Task: estimate the HSE06 result for LaCoC (P42/mmc).
Answer: DOS within ~0.4 eV of E$_{F}$ 0.403 states/eV per atom

Task: estimate the HISS result for the (010) face of In$_{4}$AlN$_{5}$ (Cm, no. 8) (3.4 Å slab) (remark: doubtful: the cells may differ in a second way, such as a distortion that only some of them made, so their differences needn't come from the stated change).
Answer: calculated band-gap energy 2.5 eV

Q: What does LDA give for Sc$_{2}$IrCuAl$_{4}$ (Pm, no. 6)?
A: The DOS within ~0.4 eV of E$_{F}$ is 0.454 states/eV per atom.

Q: What does LAK give for the (110) face of BSi$_{2}$As (I$\bar{4}$2d, no. 122) (7.2 Å slab)?
A: The vacuum work function is 4.6 eV.

Q: What does HSE06 give for Ta substituting for W (next to 4 Ti and 10 W) in Ti2W7 (P-3m1) (1 in 28)?
A: The DOS within ~0.4 eV of E$_{F}$ is 0.594 states/eV per atom.

Q: What does SCAN+rVV10 give for Bi$_{8}$Te$_{3}$ (R$\bar{3}$m, no. 166)?
A: The heat of formation is -0.1 eV per atom.

Q: What does PBEsol give for CsInVCl$_{6}$ (P312, no. 149) (remark: not the ground state; without LO-TO splitting)?
A: The maximum zone-center phonon frequency (no LO-TO splitting) is 295 1/cm.

Task: estimate the r2SCAN result for the (10-11) surface of AlB2-type TaB2 (P6/mmm) (12.4 Å film).
Answer: vacuum work function 4.4 eV
When TaB2 (P6/mmm) is measured, the work function is 4.09 eV (298 K).

Task: estimate the r2SCAN result for nitrogen-site oxygen (O$_{\mathrm{N}}$) in NiCN$_{2}$ (nickel carbodiimide) (Cmcm, no. 63) (on 1 of 16 sublattice sites).
Answer: calculated maximum bandgap in the neighbourhood of the Fermi energy 1.538 eV and calculated ε(lowest unoccupied) − ε(highest occupied) 0.000 eV

Task: estimate the LDA result for RhZn$_{8}$ (I4/mmm, no. 139).
Answer: DOS within ~0.2 eV of E$_{F}$ 0.261 states/eV per atom

Q: What does LDA give for a sheet of W$_{3}$MoS$_{8}$ (Pm, no. 6) (2 layers thick) (remark: doubtful)?
A: The E$_{vac}$ − E$_{CBM}$ is 4.3 eV.

Q: What does r2SCAN give for selenium-site phosphorus (P$_{\mathrm{Se}}$) (site 3 of 4) in Hf$_{3}$VS$_{4}$Se$_{4}$ (Pm, no. 6) (25% P substitution)?
A: The DOS within ~0.4 eV of E$_{F}$ is 0.236 states/eV per atom, the spin polarization P close to the Fermi level is 32.39 %, the net spin magnetic moment per cell is 0.339 μB and the largest on-site spin moment is 0.649 μB.

Q: What does r2SCAN give for the (11$\bar{2}$0) face of Mg$_{2}$CdZn$_{2}$Se$_{5}$ (R3m, no. 160) (8.2 Å slab)?
A: The E$_{surf}$ is 0.4 J m⁻².

Task: estimate the HSE06 result for Ta$_{2}$MoMnRu$_{2}$ (I4mm, no. 107) (remark: doubtful: it includes the strain energy of another functional's geometry).
Answer: heat of formation 0.0 eV per atom

Task: estimate the HSE06 result for silicon-site indium (In$_{\mathrm{Si}}$) in HP3-silicon disulfide (on 1 of 16 sublattice sites).
Answer: energy of substitution 2.3 eV

Task: estimate the HSE06 result for the (111) surface of Ni6In2C (Fm-3m) (17.3 Å film) (remark: doubtful: it includes the strain energy of another functional's geometry).
Answer: E$_{surf}$ 1.5 J m⁻²

Task: estimate the r2SCAN result for the (100) face of CoPt$_{2}$ (I4/mmm, no. 139) (4.0 Å slab).
Answer: DOS within ~0.2 eV of E$_{F}$ 0.801 states/eV per atom, spin polarization P close to the Fermi level -54.74 % and largest on-site spin moment 2.264 μB

Q: What does SevenNet-l3i5 (machine-learned potential) give for neutral antisite germanium on the palladium sublattice (Ge$_{\mathrm{Pd}}$) in Ca$_{3}$PdGa$_{3}$Ge$_{2}$ (P31m, no. 157) (54-atom cell, μ$_{i}$ = μ$_{i}$(pure element))?
A: The ΔE$_{f}$ is 1.3 eV.

Q: What does r2SCAN give for the (001) face of TiTaMo$_{2}$ (Cmcm, no. 63) (9.0 Å slab)?
A: The average nearest-neighbour interatomic distance is 2.701 Å, the slab thickness d between the centres of the outermost atoms is 6.708 Å and the minimum distance between any two atoms is 2.667 Å.

Q: What does PBEsol give for Ba$_{3}$CaZn$_{4}$Sn$_{4}$ (C2/m, no. 12)?
A: The average volume per atom is 29 Å³/atom.

Task: estimate the LDA result for the neutral cobalt self-interstitial (Co$_{\mathrm{i}}$) in MoCo$_{3}$Si$_{5}$ (I$\bar{4}$m2, no. 119) (36-atom simulation cell).
Answer: DOS within ~0.4 eV of E$_{F}$ 0.273 states/eV per atom

Task: estimate the r2SCAN result for the (010) face of Au$_{3}$InSbBi (P2$_{1}$/m, no. 11) (4.1 Å slab).
Answer: DOS within ~0.2 eV of E$_{F}$ 0.374 states/eV per atom

Q: What does SevenNet-0 (machine-learned potential) give for Hf$_{2}$SiGeO$_{8}$ (I$\bar{4}$m2, no. 119)?
A: The single-crystal elastic constant C44 is 79.78 GPa, the Poisson's ratio ν$_{H}$ in the Hill approximation is 0.310, the longitudinal wave velocity of the polycrystalline aggregate is 6.769 km s⁻¹, the polycrystalline shear wave velocity is 3.551 km s⁻¹ and the Debye temperature from elastic constants is 525.0 K.

Task: estimate the r2SCAN result for the (001) face of SrPtH$_{4}$ (Immm, no. 71) (10.5 Å slab).
Answer: calculated minimum direct energy gap 2.257 eV